Computed values

hydroxylated (101) surface of α-cristobalite SiO2, 4.9 OH nm⁻², all single silanols, reaction O-H* + B2H6 → O-B2H5* + H2 (first ligand exchange), 1.63 nm² supercell by r2SCAN+rVV10 (remark: not checked against measurements) -> E_ads before reaction (negative = bound) -0.28 eV, reaction energy from separated reactants to separated products, best site found -0.86 eV
low-density a-InGaZnO4 model with ρ = 5.53 g·cm⁻³, O atom (bonded to 4 In at 2.09 to 2.45 Å), pristine, quenched model 2 by r2SCAN (remark: such values missed their lab check; a learned potential made the glass) -> ¹⁷O quadrupole coupling C_Q (eQV_zz/h) -2.95 MHz, asymmetry ηQ of the quadrupole coupling tensor 0.53
OH-terminated amorphous Al2O3 (7.2 OH nm⁻²), reaction O-H* + Mo(NMe2)4 → O-Mo(NMe2)3* + HNMe2 (Mo(NMe2)4 = tetrakis(dimethylamido)molybdenum) at a full inhibitor layer of acetylacetone (enol) (bound by Hacac + OH* → C5H7O2* + H2O; 3.6 per nm²), surface cell area 1.11 nm² by optB88-vdW//r2SCAN+rVV10 (remark: not checked against measurements; a surface atom is drawn up, over an unknown barrier; an unconfirmed saddle; one patch of a glass that a learned potential made; the slab has a lower form) -> energy of the transition state with respect to the separated reactants 2.21 eV, energy barrier with respect to the adsorbed state 3.09 eV, shift of the transition-state energy by the inhibitor, inhibited less uninhibited surface, each at its best site 3.44 eV
wurtzite-structure AlN with 33.3% of its cation sites occupied by La, single-domain (0001) epitaxial film, 0% biaxial strain, alloy modeled by one Al32La16N48 SQS by LDA (remark: not checked against measurements) -> piezoelectric constant e33 1.36 C/m², piezoelectric constant e31 -0.89 C/m², piezoelectric constant e15 -0.91 C/m², effective thin-film piezoelectric coefficient e31,f -1.50 C/m²
Mo(110) (clean surface), C atom (bonded to 3 H and C) of intact adsorbed BuSH, at a coverage of 0.89/nm² by RPBE ΔSCF on r2SCAN+rVV10 geometries (remark: its lab check passed, but had no case like this; at best metastable, as a reacted form is lower; the hole is probably overscreened in this small cell) -> C 1s core-level binding energy relative to EF (calibrated against one experimental peak) 285.08 eV
monoclinic HfZrO4 (space group Pc, monoclinic), Al substituting for Hf next to C substituting for O, ordered alloy, lowest-energy configuration for each charge state by r2SCAN (remark: the supercell may bias an open shell's anisotropy; not checked against measurements) -> formation energy sensitivity to equibiaxial tensile strain in the (001) plane for the defect with charge 0, ∂E_form/∂ε -12 meV/%, strain derivative of the defect formation energy under uniaxial tension along [100], charge state 0 32 meV/%
4H-SiC (space group P63mc), Au migration by the interstitial mechanism, path: the lowest for long-range travel within one plane, charge -1 by r2SCAN (remark: a rival form or path lies close; not checked against measurements) -> migration volume (positive if pressure raises the barrier) 4.0 Å³, rate of change of the diffusion barrier with equibiaxial tensile strain in the (001) plane -115 meV/%, min. dE_m/dε over orientations (uniaxial stress ∥ [100], tensile ε > 0) -127 meV/%, maximum strain derivative of the migration barrier over orientations, uniaxial stress along [100] (tensile strain positive) 82 meV/%
H-terminated Si(100)-(2×1), one H per surface dimer atom, reaction Si-H* + AcOH → Si-OAc* + H2 (AcOH = acetic acid), surface cell area 1.18 nm² by rev-vdW-DF2//r2SCAN+rVV10 (remark: not checked against measurements) -> adsorbed-product state energy with respect to the isolated reactants -0.77 eV, E(separated products) − E(separated reactants) -0.71 eV, energy cost of desorbing the volatile by-product 0.06 eV
a-In-Ga-O (cation ratio In:Ga = 3:1), Ga atom (bonded to 5 O; 3.28 Å from the defect) at interstitial H (charge -1; as a hydroxyl; nearest metals In at 2.7 Å, In at 2.7 Å, In at 2.7 Å, Ga at 2.8 Å and In at 3.2 Å) by r2SCAN (remark: such values missed their lab check; a learned potential made the glass; metals trap two of the electrons, and in HSE06 such forms are almost never as stable as charge +1; includes a lasting rearrangement of the glass) -> nuclear quadrupole coupling constant C_Q of ⁷¹Ga -19.5 MHz, asymmetry ηQ of the quadrupole coupling tensor 0.53
HCOO adsorbed on Rh(111) precovered with 1.9 (Cp) per nm², 1.57 nm² cell by r2SCAN+rVV10//rev-vdW-DF2 (remark: the same calculation in rev-vdW-DF2 missed its lab check on clean surfaces; the slab's lower magnetic state isn't used) -> E_f [H2O(g)/CH4(g)/H2(g) reference] 1.06 eV
amorphous Si3N4 surface with 4.3 NH2 nm⁻² and 4.3 NH nm⁻², reaction SiMe3(NHSiMe3) → hmds* + H* (by N-H scission, opening one of the surface's Si-N bonds; SiMe3(NHSiMe3) = hexamethyldisilazane), surface cell area 1.16 nm² by rev-vdW-DF2//r2SCAN+rVV10 (remark: not checked against measurements; its edge-sharing tetrahedra may be unusually reactive; one patch of a glass that a learned potential made; the slab has a lower form) -> ΔEr for forming the adsorbed products from the non-interacting reactants, with the surface annealed 0.06 eV
CF3COOH adsorbed on Ru(0001), with a quarter layer of O in hcp hollows (2×2), coverage 0.99 per nm², intact by vdW-DF2 (remark: not checked against measurements) -> E_ads (negative for stable adsorption) -0.91 eV